Relaxed structures from a DFT study of the gas-phase ligand exchange Cu(dmap)2 + Al(CH3)2Cl → Cu(dmap)Cl + Al(dmap)(CH3)2; dmap: 1-dimethylamino-2-propoxide

They can include metastable forms and fragments. Learned potentials proposed many of the starting structures.

The products' complex (1 Al, 12 C, 1 Cl, 1 Cu, 30 H, 2 N and 2 O atoms, doublet), relaxed in ωB97X-D3(BJ):
49
pbc="F F F"
Cu -0.479 -0.485 1.58
C -3.099 -0.933 -1.615
H -3.767 -1.764 -1.893
H -2.547 -0.616 -2.512
H -3.708 -0.083 -1.271
C -2.12 -1.355 -0.527
H -1.51 -2.193 -0.912
O -1.288 -0.284 -0.155
C -2.838 -1.797 0.745
H -3.427 -2.721 0.594
H -3.527 -0.993 1.047
N -1.865 -1.98 1.847
C -2.535 -1.943 3.156
H -3.047 -0.978 3.277
H -3.276 -2.759 3.236
H -1.781 -2.04 3.946
C -1.11 -3.238 1.704
H -1.789 -4.108 1.758
H -0.366 -3.294 2.509
H -0.586 -3.254 0.739
C 1.192 2.637 2.232
H 0.407 3.271 1.79
H 2.016 3.281 2.577
H 0.778 2.107 3.101
C 1.689 1.63 1.205
H 2.435 0.974 1.689
O 0.63 0.837 0.718
C 2.298 2.319 -0.018
H 1.65 3.157 -0.315
H 3.303 2.723 0.21
N 2.337 1.374 -1.141
C 3.311 0.305 -0.887
H 2.99 -0.306 -0.032
H 4.313 0.723 -0.676
H 3.374 -0.349 -1.765
C 2.653 2.054 -2.398
H 1.942 2.874 -2.561
H 2.557 1.343 -3.23
H 3.681 2.463 -2.391
Al 0.226 0.526 -1.065
C 0.762 -1.099 -2.084
H 1.17 -1.908 -1.449
H 1.511 -0.909 -2.872
H -0.115 -1.526 -2.604
C -0.612 2.034 -2.04
H -1.711 1.937 -2.015
H -0.323 2.068 -3.106
H -0.383 3.028 -1.616
Cl 0.584 -0.749 3.49

The reactants' complex (1 Al, 12 C, 1 Cl, 1 Cu, 30 H, 2 N and 2 O atoms, doublet), relaxed in ωB97X-D3(BJ):
49
pbc="F F F"
Cu 0.339 -0.035 0.52
C -0.12 -0.252 -3.649
H 0.685 -0.417 -4.383
H -0.617 0.7 -3.889
H -0.856 -1.063 -3.75
C 0.439 -0.232 -2.234
H 0.956 -1.194 -2.052
O -0.586 -0.121 -1.257
C 1.428 0.907 -1.993
H 0.911 1.855 -2.187
H 2.299 0.845 -2.669
N 1.858 0.884 -0.579
C 3.065 0.063 -0.398
H 3.258 -0.04 0.677
H 2.901 -0.938 -0.823
H 3.931 0.525 -0.906
C 2.068 2.231 -0.027
H 1.139 2.81 -0.119
H 2.312 2.132 1.039
H 2.885 2.755 -0.556
C 0.998 -0.069 4.45
H 0.355 0.825 4.416
H 2.029 0.258 4.653
H 0.668 -0.715 5.282
C 0.942 -0.799 3.11
H 1.602 -1.694 3.191
O 1.376 0.027 2.072
C -0.485 -1.286 2.826
H -1.19 -0.464 3.018
H -0.766 -2.148 3.462
N -0.624 -1.632 1.396
C 0.166 -2.815 1.03
H 1.227 -2.644 1.255
H -0.179 -3.711 1.58
H 0.055 -2.999 -0.048
C -2.03 -1.832 1.03
H -2.456 -2.696 1.572
H -2.601 -0.928 1.277
H -2.103 -2.005 -0.051
Al -1.912 1.154 -1.216
C -3.648 0.308 -1.564
H -4.463 1.049 -1.49
H -3.902 -0.519 -0.883
H -3.682 -0.098 -2.592
C -1.538 2.807 -2.224
H -0.654 3.367 -1.876
H -2.403 3.476 -2.058
H -1.449 2.689 -3.318
Cl -1.629 1.684 0.934

The products' complex (1 Al, 12 C, 1 Cl, 1 Cu, 30 H, 2 N and 2 O atoms, doublet), relaxed in ωB97X-D3(BJ):
49
pbc="F F F"
Cu 1.702 0.239 0.018
C -0.246 -1.042 3.459
H -1.303 -1.171 3.184
H -0.133 -0.05 3.924
H 0.019 -1.816 4.197
C 0.628 -1.144 2.216
H 0.473 -2.14 1.761
O 0.306 -0.137 1.289
C 2.108 -0.964 2.543
H 2.224 -0.02 3.098
H 2.501 -1.786 3.168
N 2.898 -0.84 1.297
C 4.205 -0.218 1.558
H 4.054 0.779 1.995
H 4.744 -0.106 0.61
H 4.795 -0.835 2.26
C 3.086 -2.146 0.639
H 3.659 -2.831 1.29
H 2.11 -2.598 0.415
H 3.625 -1.989 -0.305
C 0.565 3.116 -1.829
H 0.111 3.627 -0.965
H 0.395 3.725 -2.732
H 1.649 3.03 -1.668
C -0.04 1.73 -1.993
H 0.469 1.221 -2.83
O 0.125 0.962 -0.821
C -1.548 1.793 -2.246
H -1.995 2.528 -1.56
H -1.766 2.112 -3.284
N -2.149 0.488 -1.944
C -3.61 0.569 -1.909
H -3.919 1.347 -1.201
H -4.019 -0.393 -1.567
H -4.027 0.801 -2.908
C -1.72 -0.519 -2.922
H -1.956 -0.196 -3.954
H -2.232 -1.467 -2.72
H -0.64 -0.693 -2.839
Al -1.207 0.04 0.081
C -2.473 1.15 1.124
H -3.493 0.727 1.149
H -2.137 1.226 2.172
H -2.569 2.189 0.758
C -1.564 -1.91 -0.103
H -0.774 -2.457 -0.652
H -2.518 -2.148 -0.604
H -1.627 -2.379 0.895
Cl 3.213 0.596 -1.544
